## MnZn2WO6 in R3, cadmium at the manganese position (CdMn), site fraction 1/4
GGA-PBEsol results
remark: not the ground state
substitution energy: 0.7 eV

## HfSnS4, P substituting for S (next to 1 Hf and 2 Sn) in a sheet, 6.25% P
GGA-PBEsol results
remark: doubtful
electron affinity: 5.9 eV

## SnPtS2Se2 in C2/m
rev-vdW-DF2 results
median energy of the optical transitions: 2.469 eV
hole mass (harmonic mean over directions): 0.343 m_e

## TaAs in P6_3/mmc, (10-10) surface, 8.7 Å thin film
HLE17 results
density of states within about 0.2 eV of the Fermi level: 0.759 states/eV per atom

## MoWO3 in R3c
r²SCAN results
formation energy: -1.8 eV per atom

## Sr2FeO3 in Immm, (010) surface, 7.6 Å film
GGA-PBEsol results
surface energy: 1.0 J/m²

## Sr2ZnNAs in P2_1/m, (100) surface, 6.5 Å thin film
TM results
calculated band gap: 0.3 eV

## Cu7In6 in R-3m
PET-MAD-S 1.6 (machine-learned potential) results
elastic constant C11: 104.5 GPa
elastic constant C12: 69.45 GPa
elastic constant C13: 54.80 GPa
elastic constant C33: 172.9 GPa
elastic constant C44: -5.00 GPa

## ordered Sr0.5Ca0.5AuGa in P-3m1, (11-20) surface, 9.1 Å thin film
vdW-DF3-opt2 results
remark: doubtful: it includes the strain energy of another functional's geometry
surface energy: 1.0 J/m²

## 4H-NbSe2 in P-6m2, tungsten at the niobium position (WNb) (site 3 of 3), site fraction 1/12
optPBE-vdW results
density of states within about 0.4 eV of the Fermi level: 0.730 states/eV per atom

## ordered KI0.25Cl0.75 in Pm-3m
LAK results
volume: 34 Å³ per atom

## TiPtCuAl in F-43m, neutral aluminum-on-platinum antisite defect (AlPt), 32 atoms per supercell
HSE results
density of states within about 0.4 eV of the Fermi level: 0.254 states/eV per atom

## ordered Sn0.125Ge0.875 in P-4m2
r²SCAN results
lattice constant a: 4.096 Å
lattice constant c: 11.58 Å

## NaCl-type InSe, (001) surface, 11.6 Å thin film
DFT-LDA results
density of states within about 0.2 eV of the Fermi level: 0.419 states/eV per atom

## ThCo9Si2 in I4_1/amd
GGA-PBEsol results
lattice constant a: 9.595 Å
lattice constant c: 6.194 Å

## RhTe6I3 in R-3c, nickel at the rhodium position (NiRh), site fraction 1/4
r2SCAN+rVV10 results
net spin moment of the cell: 1.001 μB
largest spin moment on one atom: 0.742 μB

## Zr2PdAl2 in P4/mbm, (100) surface, 16.2 Å thin film
r²SCAN results
density of states within about 0.2 eV of the Fermi level: 0.484 states/eV per atom

## Ta2WMo2Si3 in C2/c, neutral silicon vacancy defect (VSi) (next to 4 Mo, 2 Si and 4 Ta), pure-element reservoirs, 32-atom supercell
GGA-PBEsol results
formation energy: 2.9 eV

## Ni5Ge in Cmmm, (010) surface, 15.5 Å thin film
HSE results
remark: doubtful: the cells may be in different spin or electronic states, so their differences needn't come from the stated change
work function: 4.6 eV

## Na3Ag2AuC6 in C2/m
r2SCAN+rVV10 results
hole mass (harmonic mean over directions): 0.843 m_e
energy of mixing from NaAgC2 and NaAuC2 in the P4/mmm structure: -2.413 meV/atom

## Ga2Al3PAs4 in Imm2
PET-MAD-S 1.6 (machine-learned potential) results
lowest optical phonon at the zone centre (negative if imaginary): 64.47 cm⁻¹

## B3PN2 in Cmcm
DFT-LDA results
remark: doubtful: it includes the strain energy of another functional's geometry
formation energy: -0.7 eV per atom

## Ti2Ir2CoCuAl2 in P-4m2
PBEsol+DMFT results
largest lasting moment of a d shell in the paramagnet: 0.770 μB
largest instantaneous moment of a d shell: 1.560 μB

## CdSnAs2 in P-4m2, neutral tin vacancy defect (VSn), pure-element reservoirs, 32-atom supercell
PET-OMat-S (machine-learned potential) results
formation energy: 3.0 eV